[PBEsol] NiSi2, non-close-packed step running along [11-2] on the (111) surface, fluorite structure, unreconstructed, Si-Ni-Si trilayer-terminated terraces, single-layer step, vicinal (375) surface, terrace width 9.5 Å, most stable edge termination in PBEsol at mid-range chemical potentials, lowest-coordinated atom 5-fold Si, 1 excess Si per period relative to bulk and terraces, averaged over the 8-fold coordinated Si atoms (cutoff 2.80 Å): outward displacement from the bulk position normal to the vicinal surface = 0.14 Å, average change from bulk in the lengths of bonds to neighboring atoms = 0.6 %
[PBEsol] W (Im-3m, no. 229), kink in the [1-11]-oriented step on the (110) surface, non-reconstructed (11 7 -2) vicinal model, 7.3 Å between kinks, 8.7 Å terraces, W site with CN = 9 for r_cut = 3.28 Å: outward displacement from the bulk position normal to the vicinal surface = -0.14 Å, average change from bulk in the lengths of bonds to neighboring atoms = -1.9 %, mean energy of the filled d states (EF set to zero) = -2.26 eV
[PBEsol] TiN (Fm-3m, no. 225), A step, running along a close-packed direction and exposing a square microfacet, on Ti-terminated (111) terraces, unreconstructed single-layer step, vicinal (112) surface, terrace width 6.9 Å, most stable edge termination in PBEsol at mid-range chemical potentials, lowest-coordinated atom 3-fold N, excess of 1.3 N atoms per period relative to bulk plus terraces, for the 3-fold coordinated N atom (cutoff 2.53 Å): outward displacement from the bulk position normal to the vicinal surface = -0.17 Å, average change from bulk in the lengths of bonds to neighboring atoms = -9.0 %
[r2SCAN] (011)-oriented PtSi surface (Pnma, no. 62), MnP-type structure (b < a < c), 15.4 Å slab relaxed in a 1×1 cell, cleaved between atomic planes 1.03 Å apart, Si-terminated on both sides, Pt atom 1.13 Å below the outermost atom (remark: in r2SCAN the structure is unstable, or nearly so, even before it's strained): outward displacement from the ideal bulk position = -0.01 Å, in-plane displacement from the bulk position = 0.18 Å, Bader charge = -1.04 e, minimum Pt-Si distance = 2.42 Å